PBE predicts that the Ti_Sc defect in scandium rhodium boride ScRh₃B [#221] (Ti doping level: 12.5%) has a lattice constant a of 4.113 Å, a mean distance from the doped site to its 12 nearest neighbours of 2.846 Å and a change in volume per atom of -0.482 %.

PBEsol predicts that ordered HfGe₀.₅Si₀.₅O₄ [#82] has a density of 8.184 g/cm³, a mean distance to the nearest neighbour of 1.786 Å, a lattice constant a of 4.779 Å and a mean distance from Hf to its 8 nearest neighbours of 2.178 Å.